Mg3GeC2N6 (space group C2/m)
functional: r2SCAN meta-GGA
remark: doubtful: the cell and its end members may not have kept one structure
energy of mixing from MgCN2 and MgGeN2 in the R-3m structure: 201.7 meV/atom

Mg3Ge2CN6 (space group C2/m)
functional: DFT (PBEsol)
remark: doubtful: the cell and its end members may not have kept one structure
energy of mixing from MgCN2 and MgGeN2 in the R-3m structure: 353.0 meV/atom